Crystal	Symmetry	Functional	Bulk modulus [GPa]
B4P3Bi	No. 38	DFT (r2SCAN)	139
Sc2Cu11AuIn2	No. 139	PET-OMat-S (machine-learned potential)	109
RhPdAs	No. 129	DFT (PBEsol)	182
La2Zn5Al3	No. 115	DFT (r2SCAN)	76
Co4VGe	No. 26	PET-OMat-S (machine-learned potential)	193
Ag2Te3	Fdd2	MACE-MPA-0 (machine-learned potential)	24
MgSc2GeO6	No. 146	DFT (r2SCAN)	173
Nb3VMoC5	No. 8	PET-OMat-S (machine-learned potential)	284
Pt4Cu3	No. 139	DFT (r2SCAN)	221
U2PdC2	I4/mmm	DFT (PBEsol)	171
Zr3Pt4Sb4	No. 121	PET-OMat-S (machine-learned potential)	116
NbRuMo4	No. 65	DFT (r2SCAN)	259
CsGeN	No. 129	PET-MAD-S 1.6+D3(BJ) (machine-learned potential)	11
PtPd3Ni4	No. 139	PET-OMat-S (machine-learned potential)	185
Sc2S2Se	No. 160	rev-vdW-DF2	39
Cd2Zn2SeTe3	No. 115	Stillinger-Weber (force field)	52